{"formula": "Ga₄IrRu₃", "sg": "Im3̄m, no. 229", "xc": "DFT (r2SCAN)", "remark": "doubtful", "energy of mixing from IrGa and RuGa in the Pm-3m structure [meV/atom]": -37.44}
{"formula": "Al₂GaIn₂N₅", "sg": "I4̄m2, no. 119", "xc": "DFT-PBEsol", "elastic constant C13 [GPa]": 139.9, "elastic constant C33 [GPa]": 224.1, "elastic constant C44 [GPa]": 113.8, "Poisson's ratio (Hill average)": 0.293, "Vickers hardness (empirical estimate) [GPa]": 12.28, "longitudinal speed of sound in a polycrystal [km/s]": 7.028}
{"formula": "Ta₂Ti", "sg": "I4/mmm, no. 139", "case": "lattice parameters set to TiV₂ values", "xc": "DFT (r2SCAN)", "mean distance to the nearest neighbour [Å]": 2.659, "mean distance from the Ta site to its 13 nearest neighbours [Å]": 2.824}
{"formula": "AlAuS₂", "sg": "R3̄m, no. 166", "case": "(0001) biaxial strain, ε = +2%", "xc": "PET-MAD-S 1.6 (machine-learned potential)", "energy relative to the unstrained cell [meV/atom]": 6.601, "mean in-plane stress, positive in tension [GPa]": 2.623}